With HSE06 ΔSCF on r2SCAN+rVV10 geometries, we obtain for a Cl atom (in AlCl; bonded to Al) of the adsorbed product of the step O-H* + O-AlMeCl* → (O)2AlCl* + CH4 (earlier: AlMe2Cl monomer binds at O-H and loses Me as CH4) on surface-hydroxylated (0001) α-Al2O3 (areal density of bridging OH = 15.3 nm⁻²) (coverage 0.73 per nm²) (remark: its lab check passed, but had no case like this; the product may have lower forms) a Cl 2p3/2 binding energy (referenced to the vacuum level of the adsorbate-free surface, calibrated to one measured line) of 203.20 eV. With r2SCAN ΔSCF on r2SCAN+rVV10 geometries, we obtain for a Cl atom (in AlCl; bonded to Al) of the adsorbed product of the step O-H* + O-AlMeCl* → (O)2AlCl* + CH4 (earlier: AlMe2Cl monomer binds at O-H and loses Me as CH4) on a-SiO2 with OH coverage of 4.1 nm⁻² (coverage 0.69 per nm²) (remark: its lab check passed, but had no case like this; one small patch, and a learned potential made the glass; the surface is metastable, as it has a lower form; the product may have lower forms) a Cl 2p3/2 binding energy (referenced to the vacuum level of the adsorbate-free surface, calibrated to one measured line) of 204.92 eV.